Simulation summary

Q: What does DFT-PBE give for hexagonal tungsten molybdenum sulfide (WMo$_{3}$S$_{8}$) (P$\bar{6}$m2, No. 187)?
A: The hole conductivity effective mass (directional harmonic mean) is 0.692 m₀.

Task: estimate the SevenNet-0 (machine-learned potential) result for CaTe3 (P4/mmm).
Answer: ΔE$_{f}$ -0.81 eV atom⁻¹